First-principles data

Within HSE06+D3(BJ), monoclinic C$_{5}$H$_{8}$NO$_{3}$PS [P2$_{1}$/c, no. 14] is found to have a lowest optical phonon at the zone centre (negative if imaginary) of 48.39 cm⁻¹. Within SCAN+rVV10, Hf3Zr5C4S2O2 [Pm] is found to have a density of states within about 0.4 eV of the Fermi level of 0.265 states/eV per atom.